Calculated properties

The V_Al–He complex in TiAl (space group P4/mmm) (He with 5 Ti and 7 Al neighbors, one Ti having left its site to become an antisite on the Al sublattice) was studied in RPBE on rescaled r2SCAN geometries (remark: not checked against measurements; run without spin, though r2SCAN would give the crystal moments), where its binding energy of interstitial helium to the vacancy excluding ZPE (positive for attraction) equals 2.23 eV and its trapping energy of interstitial helium at the vacancy (positive if trapping is favourable, including r2SCAN zero-point energy) equals 2.28 eV.
Within HSE06, P42/nmc-phase Hf0.75Zr0.25O2 whose cation sites are 6.25% Ba and whose O sites are 3.12% vacant, the vacancies compensating the dopant (stress-free, Hf23Zr7Ba2O62 SQS supercell, one configuration) (remark: not checked against measurements; the tetragonal cell is distorted, and is tetragonal only on average) is found to have a shortest lattice parameter of the pseudocubic cell of 5.114 Å, an intermediate-length cell edge in the pseudocubic setting of 5.136 Å and a pseudocubic long-axis length of 5.212 Å.